DFT results

CdGaInO4 (R3m, No. 160); PET-OMat-S (machine-learned potential); volume: 13.3 Å³/atom
NiPt4Co4 (I4/mmm, No. 139); DFT-PBEsol; magnetic moment per atom: 0.99 Bohr magnetons per atom
sulphuryl chloride (Fdd2, No. 43), pressure: 2 GPa; HSE06+D3; volume: 19.2 Å³/atom
Ni4Pt (I4/mmm, No. 139); HSE12s; theoretical energy band gap: 0.00 eV
palladium, (111) plane strained biaxially by +1.5%; PET-MAD-S 1.6 (machine-learned potential); strain energy Es: 4.820 meV per atom; average in-plane stress (tensile positive): 3.473 GPa
AlAuSTe (I212121, No. 24); DFT (LDA) (remark: doubtful: it includes the strain energy of another functional's geometry); E_form: -0.43 eV atom⁻¹
Sn2Pb2MgS5 (R3m, No. 160); DFT-r2SCAN (remark: doubtful: the gap is so narrow that the bands may be crossed or inverted); theoretical minimum vertical band gap: 0.434 eV
GaIr2Ti (I4/mmm, No. 139), uniaxial strain ε = -2% along [001]; PET-OMat-S (machine-learned potential); volume: 14.6 Å³/atom